Compound & Symmetry & Functional & Result \\
\hline
RuO2 & P42/mnm & r²SCAN & shear modulus 109 GPa; Young's modulus 288 GPa \\
orthorhombic Ca$_{2}$Fe$_{3}$Si$_{4}$ & Cmcm, #63 & r²SCAN & shear modulus 59 GPa; Young's modulus 146 GPa \\
monoclinic CaLaMo$_{2}$O$_{7}$ & C2/c, #15 & r²SCAN+U & density 5.59 g/cm³; energy above competing phases 26 meV/atom \\
orthorhombic ordered Sc$_{0.2}$Ga$_{0.8}$N & Cmc2$_{1}$, #36 & r²SCAN & formation energy -0.87 eV per atom \\